[HSE] O interstitial in low-density amorphous InGaZnO4 (5.53 g/cm³), site that forms a peroxide in charge state 0, with O–In bond lengths of 2.29 and 2.29 Å for one O and 2.12, 2.22 and 2.31 Å for the other (remark: a learned potential made the glass; not checked against measurements, and a related check on crystals missed; the RPA puts such levels lower in energy; one site in one model): (2−/0) transition level below the conduction band = 1.22 eV